Q: What does r2SCAN+rVV10 give for the band of the twist of NH2 bonded to two Si (mixed with the Mo-N stretch of N bonded to Mo and Si; one mode per cell) at the reacting site after the step N-MoF5* + NH3 → N-MoF4(NH2)* + HF (earlier: MoF6 binds at N-H and loses F as HF; one surface proton had also moved) on β-Si3N4(0001) (NH2: 6.0 nm⁻², NH: 6.0 nm⁻²) (slab model with a cell area of 1.5 nm²) (remark: such values missed their lab check in r2SCAN+rVV10; the product may have lower forms)?
A: The vibrational frequency in the harmonic approximation is 1131 1/cm.

Q: What does rev-vdW-DF2 give for CH3CHCH2 surface species on a Ni2Al3(10-11) slab with aluminum termination (remark: this method missed its lab check)?
A: The chemisorption or physisorption energy (negative if bound) is -1.57 eV and the reaction energy of formation from gaseous CH4 and gaseous H2 is 1.26 eV.

Q: What does ωB97M-V/SMD//B3LYP-D4 give for the first transition state in the aqueous cleavage of the Si-O bond of Si(OH)2-O in the ring Si(OH)2O(SiH2O)3 (a cluster model of SiO2) by HF (3 further explicit waters, etchant at 1 mol/L, associative path; at this point: Si-F forms and 3 H transfers)?
A: The WBI of the Si–O bond to the leaving group is 0.67, the IAO charge on the central Si atom is 1.90 e, the IAO-derived partial atomic charge on the O being displaced is -1.02 e and the bond order (Wiberg) of the nascent Si–F bond is 0.33.

Task: estimate the binary-encounter-Bethe (BEB) theory on G0W0 levels//ωB97X-D3(BJ) result for gaseous ReI5 (name: rhenium pentaiodide) (remark: not checked against measurements).
Answer: total EI cross section (70 eV) 34.0 Å², total EI cross section (100 eV) 31.0 Å², total EI cross section (200 eV) 22.4 Å², total EI cross section (500 eV) 12.3 Å² and total EI cross section (1000 eV) 7.25 Å²

Q: What does PBEsol give for ZrO2:La,V (3.12 and 3.12 cat%, respectively) in the monoclinic P21/c phase (fully relaxed, single Zr30LaVO64 SQS)?
A: The mean strain-clamped static permittivity, electronic plus ionic is 22.9, the smallest principal value of ε_r^S (static) is 18.2, the intermediate principal value of the clamped static dielectric tensor is 23.9 and the ε_max^S (static, largest principal value) is 26.4.

Task: estimate the r2SCAN molecular dynamics result for the recoil ejection of F from the surface of reconstructed clean monoclinic HfO2(001) in which each replaced O then gave way to 2 F, at 5.7 per nm² (outermost F atom with 1 F-Hf bond to the surface, 8.017 eV recoil along the outward surface normal, 1.06 nm² cell, 0 K, single trajectory) (remark: the fragment may still share charge with the slab where its flight was stopped).
Answer: magnetization integrated over the atomic spheres of the F at 6.17 fs 0.00 μB, magnetization integrated over the atomic spheres of the F at 13.24 fs 0.00 μB, magnetization integrated over the atomic spheres of the F at 20.08 fs 0.00 μB, magnetization integrated over the atomic spheres of the F at 29.55 fs 0.00 μB, magnetization integrated over the atomic spheres of the F at 40.37 fs 0.00 μB and magnetization integrated over the atomic spheres of the F at 50.21 fs 0.34 μB

Q: What does PBE0-D3(BJ)/SMD//B3LYP-D4 give for splitting of Si(OSiH3)2(OH)–CH3 (a cluster mimicking low-k organosilica) at the Si–C bond by NH2O⁻ under aqueous conditions (3 additional explicit water molecules, 1 M etchant, associative mechanism) (remark: this method missed its lab check; the change with temperature is unreliable; B3LYP-D4 and ωB97M-V disagree, so the saddle may be misplaced)?
A: The decadic logarithm of the Eyring–Polanyi rate per bond in s⁻¹ at 80 °C with etchant at 1 mol dm⁻³ is -10.0.

Task: estimate the rev-vdW-DF2 result for the reaction CH2OH* → CH2* + OH* on Al/Ru-terminated RuAl(110) (remark: this method missed its lab check).
Answer: activation barrier relative to the adsorbed reactant 0.19 eV

Task: estimate the r2SCAN result for the 11 O atoms (those within 4 Å of the defect) at interstitial H (charge -1; as H on metal; nearest metals Zn at 1.6 Å, In at 2.0 Å, In at 2.7 Å, Zn at 2.7 Å and Zn at 2.8 Å) in non-crystalline In-Zn oxide of metal composition In:Zn = 1:1 (remark: not checked against measurements; a learned potential made the glass; usually not the lowest form at this charge; includes a lasting rearrangement of the glass; without the cell's charged background, about 0.2 eV higher per unit of positive charge).
Answer: mean O 1s binding energy shift in the initial-state approximation, relative to the same atoms without the defect 0.10 eV

Q: What does rev-vdW-DF2 with HSE06 band edges give for Sc on In's site in zinc-blende InSb in F-43m (with the pure elements as reservoirs) (remark: an unsure finite-size correction; not checked against measurements)?
A: The E_form (E_F at midgap) is -0.54 eV and the ground-state defect charge for E_F − E_V = E_g/2 is 0.00 e.

Task: estimate the r2SCAN result for niobium at the coincidence-lattice interface between the (110) face of Mo and the (0001) face of Ti (areal solute density 1/1.05 nm⁻², commensurate 15:14 surface cells, θ = 0.4°, ε(Ti) = 1.4%, -0.6%) (remark: this method missed its lab check; an idealized interface, with no sites tried inside the Ti; the partner has distorted; may depend strongly on the coverage; the host has moments that may be an artifact).
Answer: solute-induced change in the work of separation per solute atom in the Rice-Wang model, solute on the Mo side after fracture (negative = embrittling) -0.16 eV and change in work of separation per unit area (solute on the Mo fracture surface) -0.02 J m-2

Task: estimate the r2SCAN result for an O atom (of a hydroxyl; neighbours Ga at 1.88 Å (which has 5 O), Zn at 2.09 Å (5 O); H at 0.966 Å; 0.97 Å from the defect) at interstitial H (charge -1; as a hydroxyl; nearest metals Ga at 2.4 Å, Zn at 2.7 Å, Ga at 2.7 Å, Ga at 3.0 Å and Zn at 3.1 Å) in non-crystalline Ga-Zn oxide of metal composition Ga:Zn = 2:1 (remark: such values missed their lab check; a learned potential made the glass; metals trap two of the electrons).
Answer: C_Q (e²qQ/h) of ¹⁷O -6.82 MHz and EFG asymmetry parameter η 0.49

Task: estimate the HSE06-D3(BJ)//r2SCAN+rVV10 result for the reaction O-H* + Ni(acac)2 → O-Ni(acac)* + Hacac (first ligand exchange) on α-Al2O3(0001), hydroxylated, 15.3 bridging OH groups/nm² (1.37 nm² simulation cell) (remark: r2SCAN+rVV10 missed its lab check on barriers; a spin crossing wasn't calculated).
Answer: E_TS − E(separated reactants) -1.02 eV and reverse reaction barrier relative to the adsorbed product state 0.35 eV

Q: What does r2SCAN+rVV10 give for a C atom (bonded to H, 2 C and Ru; one of 5 alike) of intact adsorbed RuCp2 on adsorbate-free Ru(0001) (θ = 0.99 nm⁻²) (remark: partly dissociated, with a bond stretched by over 18%)?
A: The internuclear distance of the carbon-hydrogen bond is 1.08 angstrom, the length of the shortest carbon–carbon bond is 1.42 angstrom, the length of the longest carbon–carbon bond is 1.44 angstrom, the internuclear distance of the carbon-ruthenium bond is 2.23 angstrom and the height relative to the topmost heavy atom of the surface before adsorption is 4.2 angstrom.

Q: What does rev-vdW-DF2 give for CH3CH(CH3)OH on Mo(110) in the presence of preadsorbed Cp (2.3 × 10¹⁴ cm⁻²) (periodic surface cell of 1.75 square nanometres)?
A: The net Bader charge of the adsorbate is -0.06 e, the adsorption-induced work function shift Δφ is -0.26 eV and the highest harmonic wavenumber of the adsorbate is 3155 1/cm.

Q: What does HSE06 give for the Sn_{Si}–Ni_{i} center in Si (charge +1, spin 1/2, about Cs symmetry, nucleus: Si with 4 Si at 2.34 to 2.37 Å, 4.46 Å from the atom with the most spin, mean of 2 alike) (remark: sensitive to the k-mesh; the isotropic part lacks core polarization)?
A: The Fermi-contact hyperfine coupling a for silicon-29 is -7.87 MHz and the ²⁹Si dipolar hyperfine coupling T (A∥ = a_iso + 2T) is -2.67 MHz.

Q: What does r2SCAN give for Na hopping between interstitial positions in N1 V2 in P-31m?
A: The net Bader charge of the Na atom in the transition state is 0.65 e, the μ(Na) at the transition state is 0 μB, the defect relaxation volume in the saddle-point configuration is 14.6 Å3, the shortest Na-V interatomic distance at the saddle point is 2.20 angstrom and the shortest Na-N interatomic distance at the saddle point is 2.27 angstrom.

Q: What does r2SCAN give for W in Pm-3n (A15-type, sheared along [100] on the (011) plane, remaining stresses relaxed to zero)?
A: The Cauchy shear stress τ under 1.4% shear deformation is 1.51 GPa, the Cauchy shear stress τ under 3.5% shear deformation is 3.77 GPa, the Cauchy shear stress τ under 7% shear deformation is 7.43 GPa, the Cauchy shear stress τ under 10.5% shear deformation is 11.0 GPa, the Cauchy shear stress τ under 14% shear deformation is 14.5 GPa and the Cauchy shear stress τ under 17.5% shear deformation is 17.6 GPa.

Task: estimate the PBEsol on HSE06 geometries result for Pd on Si's site in zinc-blende SiGe in F-43m (an ordered alloy, charge +1, spin 1/2, about C3v symmetry, nucleus: Si with 4 Ge at 2.39 to 2.41 Å, 6.19 Å from the atom with the most spin, mean of 3 alike) (remark: sensitive to the k-mesh).
Answer: site spin magnetisation (Voronoi-cell integration) 0.032 electrons

Q: What does DD-PBE0 + transition-state theory with r2SCAN prefactors give for V_O defect in amorphous In-Zn oxide, In/Zn = 2/1 (structure 8, 168 atoms per cell) (remark: a learned potential made the glass; not checked against measurements; corrected for the glass's own relaxation)?
A: The log10 of the diffusion prefactor in cm²/s (charge +2, 100 to 400 °C) is 0.8.

Task: estimate the DD-PBE0 on HSE06 geometries result for the B_{Si}–Hf_{Si} center in low quartz (SiO2) (charge 0, spin 1/2, about C1 symmetry, nucleus: Si with 4 O at 1.60 to 1.62 Å, 3.35 Å from the atom with the most spin).
Answer: site spin magnetisation (Voronoi-cell integration) 0.000 electrons

Q: What does r2SCAN give for an In atom (bonded to 6 O; 3.67 Å from the defect) at an O vacancy holding two H (charge 0; as two H on metals; the missing O was bonded to 3 Ga; nearest metals Ga at 2.0 Å, Ga at 2.1 Å, Ga at 2.5 Å, Ga at 3.4 Å and In at 3.5 Å) in amorphous In-Ga oxide (In:Ga = 1:5) (remark: not checked against measurements; a learned potential made the glass; with the core hole its sign may differ)?
A: The initial-state indium 1s core-electron binding energy minus its mean value in the film without defects is 0.04 eV and the In 1s BE shift (initial state only, same atom, defective minus pristine) is -0.02 eV.

Q: What does rev-vdW-DF2//r2SCAN+rVV10 give for PH3* on bixbyite Y2O3(111) fluorinated to 9.3 F per nm² (molecularly adsorbed at 0.52 per nm²) (remark: not checked against measurements; one of several forms of this termination)?
A: The E_slab+ads − E_slab − E_ads,free is -0.44 eV.

Q: What does HSE06 give for a Ge dangling bond (backed by three O) with Al in place of the Ge near the interface of GeO2 on Ge(001) (depth in a-GeO2 = 3.6 Å, relative to interface 2) (remark: one site in one model)?
A: The total spin moment in charge state 0 is 0.00 μB, the closest-neighbor bond length of the Al atom, to O, charge state 0 is 1.694 angstrom and the IAO charge on the aluminum atom (q = 0) is 1.38 e.

Q: What does RPBE//r2SCAN+rVV10 give for the reaction C2H2(g) → C2H2* (addition to dangling bonds; one C atom bonds to each site) at two neighbouring atoms of a step's edge (bare Si and bare Si) on otherwise H-covered 4H-SiC(000-1) with bilayer steps (2.62 nm² cell) (remark: r2SCAN+rVV10 missed its lab check on barriers; a spin crossing wasn't calculated; a structure isn't fully relaxed; its electronic state is in doubt)?
A: The kinetic barrier, largest minimum-to-TS energy rise is 0.13 eV.

Q: What does HSE06 on r2SCAN geometries give for an O atom (bonded to 2 In and 1 Ga; 3.93 Å from the defect) at interstitial H (charge -1; as a hydroxyl; nearest metals In at 2.1 Å, In at 2.4 Å, In at 2.4 Å, In at 2.7 Å and In at 2.8 Å) in amorphous In-Ga oxide (In:Ga = 2:1) (remark: such values missed their lab check; a learned potential made the glass; the structure isn't a minimum in HSE06; it may ionize in a larger cell; metals trap two of the electrons, and in HSE06 such forms are almost never as stable as charge +1)?
A: The C_Q (e²qQ/h) of ¹⁷O is 4.53 MHz.

Q: What does r2SCAN with a full core hole give for an O atom (neighbours Zn at 2.05 Å (which has 4 O), In at 2.13 Å (5 O), In at 2.14 Å (5 O), In at 2.24 Å (5 O)) in amorphous InGaZnO4 cooled from the melt at 270 K/ps (sample 8, generated by quenching, no defect introduced, smeared by 1 eV, energy axis anchored to the peak position measured for ZnO) (remark: such values missed their lab check; a learned potential made the glass)?
A: The O K-edge XANES onset energy at σ = 0.25 Mb is 531.91 eV, the spectral centroid E_c of the oxygen K-edge absorption in the range 528 to 548 eV is 538.02 eV, the X-ray absorption peak energy E_p (O K edge, 1st of 3 peaks) is 533.2 eV, the energy of the 2nd of 3 maxima in the oxygen K-edge X-ray absorption spectrum is 538.2 eV and the hν at O K-edge XAS peak 3 of 3 is 542.7 eV.

Task: estimate the binary-encounter-Bethe (BEB) theory on G0W0 levels//ωB97X-D3(BJ) result for gaseous GeMe3(OtBu) (name: (tert-butoxy)trimethylgermane) (remark: not checked against measurements).
Answer: k_ion (Maxwellian electrons, k_BT = 2 eV) 5.1e-16 m³/s, k_ion (Maxwellian electrons, k_BT = 3 eV) 4.6e-15 m³/s, k_ion (Maxwellian electrons, k_BT = 5 eV) 3.3e-14 m³/s and k_ion (Maxwellian electrons, k_BT = 10 eV) 1.8e-13 m³/s

Q: What does optB88-vdW//rev-vdW-DF2 give for the reaction Co(tmeda)Cl2* → Co(tmeda)Cl* + Cl* on Co/Si-terminated CoSi(100) precovered with 2.6 N(CH3)2 per nm² (1.56 nm² cell, tmeda: tetramethylethylenediamine) (remark: the same calculation in rev-vdW-DF2 missed its lab check on clean surfaces' barriers; no saddle was found on the path)?
A: The E_max(covered) − E_max(clean) along the proposed path, each referenced to the gas is 1.38 eV.

Task: estimate the r2SCAN result for vacancy-mediated migration of Mn in Os in P63/mmc (Os-site substitutional–vacancy pair, vacancy also on the Os site).
Answer: net Bader charge of the Mn atom in the transition state 0.73 e, μ(Mn) at the transition state 2.65 μB, defect relaxation volume in the saddle-point configuration -2.9 Å3 and shortest Mn-Os interatomic distance at the saddle point 2.42 angstrom

Task: estimate the rev-vdW-DF2 result for solid Pr(C5H4SiMe3)3 (C5H4SiMe3 has SMILES C[Si](C)(C)c1cc[cH-]c1) (molecular crystal, space group Pbca, 8 formula units per primitive cell) (remark: this method missed its lab check on differences between like compounds; this functional's sublimation energies depend on the pseudopotentials).
Answer: vibrationless sublimation energy Δ_subE at 0 K 152.2 kJ/mol, heat of sublimation at 298 K (approximated as static energy − 2RT) 147.2 kJ/mol, ΔE (crystal → unrelaxed gas-phase molecules) 165.4 kJ/mol and negative of the intramolecular strain energy in the crystal -13.3 kJ/mol

Task: estimate the LAK on r2SCAN geometries result for a Ga atom (bonded to 5 O; 2.42 Å from the defect) at an O vacancy (charge +2; the missing O was bonded to 3 Ga; nearest metals Ga at 1.8 Å, Ga at 2.1 Å, Ga at 2.4 Å, Ga at 2.8 Å and Ga at 3.3 Å) in amorphous Ga2O3 (remark: such values missed their lab check; a learned potential made the glass; the structure isn't a minimum in HSE06; includes a lasting rearrangement of the glass).
Answer: quadrupole interaction constant C_Q of the ⁷¹Ga nucleus 19.7 MHz